Calculated properties

According to PBEsol ΔSCF on r2SCAN+rVV10 geometries, a surface Ru atom (bonded to 6 Al and 4 Ru, and to C of the adsorbate; 0.1 Å above the adsorbate-free surface's top heavy atom) beside intact adsorbed CF3 on clean (110) surface of RuAl (surface coverage 1.00 nm⁻²) (remark: its lab check passed, but had no case like this; at best metastable, as a reacted form is lower) has a core-level Ru 3d5/2 binding-energy shift (relative to the substrate's own line) of 0.30 eV.